{"compound": "CNC(CH2)NC adsorbed on Ru(0001) already carrying 3.9 CN adsorbates per square nanometre", "system": "periodic surface cell of 1.02 square nanometres", "method": "r2SCAN+rVV10//rev-vdW-DF2", "remark": "the same calculation in rev-vdW-DF2 missed its lab check on clean surfaces; the layer rearranges into a higher form than its reference, and a lower one may exist", "formation energy (against CH4(g), NH3(g) and H2(g)) [eV]": 6.52, "change in adsorption energy from the clean surface (positive if weaker) [eV]": 0.68}